With PBE, we obtain for Ge1 S2 Sn1 (Cm, #8) a mean distance from S to its 6 nearest neighbours of 2.864 Å.